Computed values

The (100) face of tetragonal Sr2CoOsO6 in I4/m (film thickness 11.0 Å) was studied in r2SCAN (remark: doubtful: the run may have ended in a false, metastable or unconverged electronic or spin state), where its ionization energy equals 4.6 eV.
A free-standing 2D crystal of monoclinic Hf2TiS5Se in Cm (2-layer stack) was studied in LDA, where its ionization energy equals 6.1 eV.
Within r2SCAN, the (010) face of monoclinic InTaO3 in C2/m (film thickness 8.3 Å) is found to have an ionization energy of 4.8 eV.
The (010) surface of InAl4As3Sb2 in Imm2 (8.4 Å film) was studied in HSE06, where its ionization energy equals 5.3 eV.
Within HSE06, Hf substituting for Y in a sheet of YI3 (1 in 8) is found to have an ionization energy of 4.6 eV.
Within HSE06, the (100) surface of CdZn4Te5 in I-4 (4.9 Å film) is found to have an ionization energy of 5.9 eV.
A free-standing 2D crystal of tetragonal Cu2CrS4 in I-42m (1-layer-thick film) was studied in r²SCAN-L, where its ionization energy equals 5.5 eV.
Within PBEsol, the (110) face of tetragonal BeCdO2 in I-42d (film thickness 6.5 Å) is found to have an ionization energy of 6.0 eV.
Gallium replacing indium (site 1 of 4) in a sheet of In4Se3S (6.25% Ga-doped) was studied in HSE06, where its ionization energy equals 6.5 eV.
The (010) surface of HgZn3SSe3 in Cm (10.0 Å film) was studied in HSE06, where its ionization energy equals 6.2 eV.
Sulfur replacing selenium (3-fold site) in a sheet of HfSe3 (substitution level 1/48) was studied in r2SCAN, where its ionization energy equals 5.6 eV.
Within PBEsol, the (010) face of monoclinic MgBe2Te3 in Cc (film thickness 18.9 Å) is found to have an ionization energy of 5.3 eV.
Within HSE03, a free-standing 2D crystal of monoclinic SiTe2 in P21/c (1-layer-thick film) is found to have an ionization energy of 5.5 eV.
A free-standing 2D crystal of monoclinic TlCdFBr2 in P21/m (2-layer stack) was studied in r²SCAN-L, where its ionization energy equals 6.6 eV.
The (100) face of orthorhombic HgZnSeTe in Pmn21 (film thickness 4.3 Å) was studied in PBEsol, where its ionization energy equals 5.4 eV.
A free-standing 2D crystal of ZrTeS4 was studied in PBEsol, where its ionization energy equals 6.0 eV.
The (100) face of orthorhombic Cd2HgS2Te in Imm2 (film thickness 12.9 Å) was studied in r2SCAN, where its ionization energy equals 5.7 eV.
The (001) face of orthorhombic KSmF4 in Pnma (film thickness 7.7 Å) was studied in HSE06, where its ionization energy equals 7.8 eV.
Within HSE06, the (010) surface of Ag2SnSe2Te in Cmc21 (7.5 Å film) is found to have an ionization energy of 5.6 eV.
The (11-20) surface of RbLi2SbBr6 in R-3 (10.3 Å film) was studied in LDA, where its ionization energy equals 6.6 eV.
A sheet of SiTe in C2 (3 layers) was studied in HSE06+D3, where its ionization energy equals 4.4 eV.
A (11-20) surface slab of Y2CF2 (thickness ≈ 7 Å, indices referred to the ordered cell, Lu substituted for the outermost Y) was studied in N12, where its ionization energy equals 3.1 eV.
The (010) surface of BaAuSbSe3 in P21/m (8.1 Å film) was studied in PBEsol, where its ionization energy equals 4.9 eV.
Within HSE06+D3, a sheet of MgI2 in R-3m (3 layers) is found to have an ionization energy of 7.1 eV.
The (11-20) face of trigonal CsKZn2As2 in P-3m1 (film thickness 6.3 Å) was studied in HSE06, where its ionization energy equals 4.0 eV.
A free-standing 2D crystal of monoclinic BiRhBr6 in C2 (3-layer stack) was studied in rVV10, where its ionization energy equals 6.3 eV.
The (110) face of tetragonal B4CO4 in I-4 (film thickness 16.1 Å) was studied in HISS, where its ionization energy equals 8.6 eV.
The (110) face of monoclinic MgAgCl3 in P21/m (film thickness 13.1 Å) was studied in HISS, where its ionization energy equals 8.1 eV.
The (001) face of tetragonal Sr4CaO5 in I4/m (film thickness 7.6 Å) was studied in PBEsol, where its ionization energy equals 3.7 eV.
Within TM, the (11-20) face of trigonal MgHgTe2 in P3m1 (film thickness 9.2 Å) is found to have an ionization energy of 5.5 eV.
Within HSE06, the (11-20) surface of Sc2GeTe in R3m (4.0 Å film) is found to have an ionization energy of 4.2 eV.
The (11-20) face of rhombohedral Cd4ZnO5 in R3m (film thickness 7.0 Å) was studied in PBEsol, where its ionization energy equals 5.8 eV.